Simulation summary

rev-vdW-DF2 gives layer of Mo adatoms on the Si-terminated (110) surface of Mo$_{5}$Si$_{3}$ (simulation cell of 1.01 nm² in the surface plane) (remark: not checked against measurements; lies above a mixture of thinner and denser layers in rev-vdW-DF2) an E$_{f}$ per adsorbate at 4.0 nm⁻² (average, referenced to bulk Mo) of 1.08 eV, an E$_{f}$ per adsorbate at 6.0 nm⁻² (average, referenced to bulk Mo) of 0.92 eV, an E$_{f}$ per adsorbate at 8.0 nm⁻² (average, referenced to bulk Mo) of 0.86 eV, an E$_{f}$ per adsorbate at 9.9 nm⁻² (average, referenced to bulk Mo) of 0.78 eV and an E$_{f}$ per adsorbate at 11.9 nm⁻² (average, referenced to bulk Mo) of 0.65 eV.
optB88-vdW//rev-vdW-DF2 gives a layer of adsorbed N atoms on Si/Ti-terminated C54 TiSi$_{2}$(131) (lattice parameters a < b < c) (simulation cell of 1.11 nm² in the surface plane) (remark: not checked against measurements) a ΔE$_{f}$ per adsorbate at 0.9 nm^-2 vs. N$_{2}$(g), mean of -1.67 eV and a ΔE$_{f}$ per adsorbate at 3.6 nm^-2 vs. N$_{2}$(g), mean of -1.48 eV.